| Crystal | Symmetry | Case | Method | Result |
|---|---|---|---|---|
| CrSiSe3 | R-3 | - | r²SCAN+rVV10 | largest principal effective mass of holes 15.37 mₑ; splitting between the top two valence bands at the VBM 0.00 eV; closest approach in energy of the next band to the lowest conduction band in the vicinity of the CBM 0.24 eV; minimum energy spacing between the highest and second-highest valence bands near the band edge 0.00 eV |
| Li4BN5 | P4/mmm | temperature: 300 | Boltzmann equation in PET-MAD (on a structure that the potential relaxed and DFT didn't) | mean lattice thermal conductivity κL at 300 K (BTE, machine learning potential) 4.70 W/m·K; lattice thermal conductivity along the most conductive direction at 300 K from the Boltzmann transport equation with a machine-learned potential 5.30 W/m·K; lowest directional lattice thermal conductivity at 300 K from the Boltzmann transport equation with a machine-learning interatomic potential 3.60 W/m·K; max/min LTC anisotropy at 300 K (MLIP-BTE) 1.48; κL,avg (300 K, isotopically pure, BTE, MLIP) 4.80 W/m·K; MLIP-BTE average phonon linewidth normalized by frequency at 300 K 5.5 % |
| TlSmSe2 | R-3m | carriers: both | PBEsol, with HSE06's band energies | absolute value of the Seebeck coefficient S at p = 10¹⁸ cm⁻³ (p-type, same model) 310 μV K⁻¹; ρ_acoustic/ρ_total for holes, to the nearest 5% 0.0 %; hole density-of-states effective mass (HSE06 bands) 0.27 mₑ; ambipolar mobility μa 37 cm²/(V s) |
| Li15Cu8Si6 | P-3 | - | BEEF-vdW | net spin moment 0.00 μ_B/atom |